[r²SCAN+rVV10] Na₂Pu₂S₆U (space group C2/m): average atomic basin volume of sodium from Bader analysis = 9.4 Å3, average atomic basin volume of uranium from Bader analysis = 19.6 Å3, average atomic basin volume of plutonium from Bader analysis = 20.4 Å3, average atomic basin volume of sulfur from Bader analysis = 32.7 Å3
[r2SCAN] AsPd₅Zn (space group P4/mmm): average atomic basin volume of palladium from Bader analysis = 16.4 Å3, average atomic basin volume of zinc from Bader analysis = 11.6 Å3, average atomic basin volume of arsenic from Bader analysis = 14.0 Å3
[r²SCAN+rVV10] C₁₂H₁₂N₂O₂S₂Zn (space group Fdd2): average atomic basin volume of nitrogen from Bader analysis = 10.6 Å3, average atomic basin volume of hydrogen from Bader analysis = 6.0 Å3, average atomic basin volume of zinc from Bader analysis = 13.0 Å3, average atomic basin volume of carbon from Bader analysis = 9.7 Å3, average atomic basin volume of oxygen from Bader analysis = 16.7 Å3, average atomic basin volume of sulfur from Bader analysis = 28.0 Å3
[r²SCAN+U] CeIO₂Sr (space group Cmcm): average atomic basin volume of strontium from Bader analysis = 18.9 Å3, average atomic basin volume of cerium from Bader analysis = 21.2 Å3, average atomic basin volume of oxygen from Bader analysis = 15.8 Å3, average atomic basin volume of iodine from Bader analysis = 50.0 Å3
[r²SCAN+rVV10] Cl₈KLaPb₂ (space group Pmmm): average atomic basin volume of potassium from Bader analysis = 19.6 Å3, average atomic basin volume of lead from Bader analysis = 23.8 Å3, average atomic basin volume of lanthanum from Bader analysis = 20.6 Å3, average atomic basin volume of chlorine from Bader analysis = 30.4 Å3
[r²SCAN+rVV10] Al₄Br₄La₅ (space group I4/mcm): average atomic basin volume of lanthanum from Bader analysis = 24.8 Å3, average atomic basin volume of aluminum from Bader analysis = 24.9 Å3, average atomic basin volume of bromine from Bader analysis = 30.5 Å3
[r2SCAN] GeMgNiRu (space group F4̄3m): average atomic basin volume of magnesium from Bader analysis = 4.8 Å3, average atomic basin volume of nickel from Bader analysis = 13.8 Å3, average atomic basin volume of ruthenium from Bader analysis = 19.2 Å3, average atomic basin volume of germanium from Bader analysis = 14.8 Å3
[r2SCAN] IrRh₂Sn₃Y₃ (space group P6̄2m): average atomic basin volume of yttrium from Bader analysis = 15.3 Å3, average atomic basin volume of rhodium from Bader analysis = 25.9 Å3, average atomic basin volume of iridium from Bader analysis = 24.1 Å3, average atomic basin volume of tin from Bader analysis = 22.7 Å3
[r2SCAN] AcAlGaH (space group P3m1): average atomic basin volume of actinium from Bader analysis = 26.1 Å3, average atomic basin volume of gallium from Bader analysis = 33.0 Å3, average atomic basin volume of aluminum from Bader analysis = 11.6 Å3, average atomic basin volume of hydrogen from Bader analysis = 8.9 Å3
[r2SCAN] Rb2Pb2Ti2O7 (space group P-3m1): average atomic basin volume of rubidium from Bader analysis = 26.0 Å3, average atomic basin volume of lead from Bader analysis = 30.6 Å3, average atomic basin volume of titanium from Bader analysis = 8.6 Å3, average atomic basin volume of oxygen from Bader analysis = 18.2 Å3
[r2SCAN] LaN₄ReSr (space group P2₁/m): average atomic basin volume of strontium from Bader analysis = 18.7 Å3, average atomic basin volume of lanthanum from Bader analysis = 19.5 Å3, average atomic basin volume of rhenium from Bader analysis = 12.3 Å3, average atomic basin volume of nitrogen from Bader analysis = 18.1 Å3
[r2SCAN] CdCu₂S₃SiTe (space group Cm): average atomic basin volume of copper from Bader analysis = 14.6 Å3, average atomic basin volume of cadmium from Bader analysis = 20.3 Å3, average atomic basin volume of silicon from Bader analysis = 8.5 Å3, average atomic basin volume of tellurium from Bader analysis = 34.2 Å3, average atomic basin volume of sulfur from Bader analysis = 25.5 Å3